[LAK with a full core hole on r²SCAN geometries] amorphous phase of InGaZnO₄ (3 K/ps quench), O atom (neighbours Ga at 1.82 Å (which has 4 O), Zn at 2.04 Å (4 O), In at 2.14 Å (6 O), Zn at 2.24 Å (4 O)), defect-free quenched configuration #3, spectral broadening 1 eV, measured ZnO peak used as the energy calibration standard (remark: such values missed their lab check; a learned potential made the glass): O K-edge XANES onset energy at σ = 0.25 Mb = 532.41 eV, O K-edge XAS centroid (528–548 eV) = 538.53 eV, O K-edge NEXAFS peak position (1st of 2) = 534.5 eV, photon energy of O K-edge absorption peak 2 of 2 = 543.6 eV
[LAK with a full core hole on r²SCAN geometries] Ga₂O₃ (amorphous), O atom (of a hydroxyl; neighbours Ga at 1.88 Å (which has 4 O), Ga at 2.08 Å (5 O); H at 0.977 Å; 0.98 Å from the defect) at interstitial H (charge +1; as a hydroxyl; nearest metals Ga at 2.4 Å, Ga at 2.5 Å, Ga at 2.5 Å, Ga at 2.7 Å and Ga at 2.8 Å), 1 eV smearing, energy calibration from the experimental ZnO peak position (remark: such values missed their lab check; a learned potential made the glass): O K-edge XANES onset energy at σ = 0.25 Mb = 533.78 eV, O K-edge XAS centroid (528–548 eV) = 539.63 eV, energy position E_max of the only O K-edge XAS maximum = 538.5 eV
[r²SCAN with a full core hole] amorphous InGaZnO_x (In/Ga/Zn molar ratio 1/3/2), O atom (of a hydroxyl; neighbours Ga at 1.91 Å (which has 4 O), Ga at 1.95 Å (4 O); H at 0.993 Å; 0.99 Å from the defect) at interstitial H (charge +1; as a hydroxyl; nearest metals Ga at 2.4 Å, Ga at 2.5 Å, Ga at 2.5 Å, Ga at 2.7 Å and In at 3.2 Å), 1 eV smearing, energy calibration from the experimental ZnO peak position (remark: such values missed their lab check; a learned potential made the glass): O K-edge XANES onset energy at σ = 0.25 Mb = 534.13 eV, O K-edge XAS centroid (528–548 eV) = 539.59 eV, O K-edge NEXAFS peak position (1st of 2) = 536.1 eV, photon energy of O K-edge absorption peak 2 of 2 = 539.1 eV
[r²SCAN with a full core hole] amorphous InGaZnO_x (In/Ga/Zn molar ratio 1/2/1), O atom (neighbours Ga at 1.91 Å (which has 5 O), Zn at 2.00 Å (4 O), In at 2.08 Å (5 O), Zn at 2.27 Å (5 O)), defect-free quenched configuration #3, spectral broadening 1 eV, measured ZnO peak used as the energy calibration standard (remark: such values missed their lab check; a learned potential made the glass): O K-edge XANES onset energy at σ = 0.25 Mb = 532.17 eV, O K-edge XAS centroid (528–548 eV) = 538.24 eV, energy position E_max of the only O K-edge XAS maximum = 536.8 eV
[r²SCAN with a full core hole] amorphous In-Ga-Zn oxide (In:Ga:Zn = 1:1:4), O atom (neighbours Zn at 1.92 Å (which has 4 O), Zn at 1.96 Å (4 O), Zn at 1.97 Å (4 O), Zn at 2.03 Å (4 O)), defect-free, quenched sample 4, 1 eV broadening, energy scale calibrated to ZnO's measured peak (remark: such values missed their lab check; a learned potential made the glass): O K-edge XANES onset energy at σ = 0.25 Mb = 532.47 eV, O K-edge XAS centroid (528–548 eV) = 538.74 eV, O K-edge NEXAFS peak position (1st of 2) = 535.5 eV, photon energy of O K-edge absorption peak 2 of 2 = 537.1 eV
[r²SCAN with half a core hole] amorphous In-Ga oxide (In:Ga = 3:1), O atom (neighbours In at 2.04 Å (which has 4 O), In at 2.06 Å (5 O), In at 2.09 Å (5 O); 2.54 Å from the defect) at an O vacancy (charge 0; the missing O was bonded to 2 In and 1 Ga; nearest metals Ga at 1.6 Å, In at 2.2 Å, In at 2.6 Å, Ga at 3.0 Å and In at 3.6 Å), 1 eV broadening, energy scale calibrated to ZnO's measured peak (remark: such values missed their lab check; a learned potential made the glass): O K-edge XANES onset energy at σ = 0.25 Mb = 531.09 eV, O K-edge XAS centroid (528–548 eV) = 538.31 eV, O K-edge NEXAFS peak position (1st of 2) = 533.7 eV, photon energy of O K-edge absorption peak 2 of 2 = 542.0 eV
[r²SCAN with half a core hole] amorphous In-Ga-Zn oxide (In:Ga:Zn = 4:2:3), O atom (neighbours Zn at 2.01 Å (which has 4 O), In at 2.12 Å (5 O), In at 2.21 Å (6 O), In at 2.33 Å (6 O)), defect-free, quenched sample 1, 1 eV broadening, energy scale calibrated to ZnO's measured peak (remark: such values missed their lab check; a learned potential made the glass): O K-edge XANES onset energy at σ = 0.25 Mb = 531.51 eV, O K-edge XAS centroid (528–548 eV) = 538.24 eV, O K-edge NEXAFS peak position (1st of 2) = 533.4 eV, photon energy of O K-edge absorption peak 2 of 2 = 536.3 eV
[r²SCAN with a full core hole] amorphous In-Ga-Zn oxide (In:Ga:Zn = 10:1:1), O atom (of a hydroxyl; neighbours In at 2.24 Å (which has 6 O), In at 2.28 Å (6 O), In at 2.36 Å (6 O); H at 0.974 Å; 0.97 Å from the defect) at interstitial H (charge +1; as a hydroxyl; nearest metals In at 2.5 Å, In at 2.6 Å, In at 2.7 Å, In at 2.9 Å and In at 3.1 Å), 1 eV broadening, energy scale calibrated to ZnO's measured peak (remark: such values missed their lab check; a learned potential made the glass; includes a lasting rearrangement of the glass): O K-edge XANES onset energy at σ = 0.25 Mb = 533.49 eV, O K-edge XAS centroid (528–548 eV) = 538.97 eV, energy position E_max of the only O K-edge XAS maximum = 535.7 eV